At the B2GP-PLYP-D3(BJ)//ωB97X-D3(BJ) level, the gas-phase dissociative electron attachment e⁻ + InMe(SiH3) → In(SiH3)⁻ + CH3 (remark: not checked against measurements) shows a 0 K thermochemical limit for the reaction of 0.50 eV. According to PBE0-D3(BJ)//ωB97X-D3(BJ), the gas-phase dissociative ionization e⁻ + AsH(NMe2) → AsH + NMe2⁺ + 2 e⁻ (remark: not checked against measurements; a ground state's spin is unsure; the ion is taken intact, though it has a lower isomer) has a 0 K thermochemical limit for the reaction of 11.01 eV.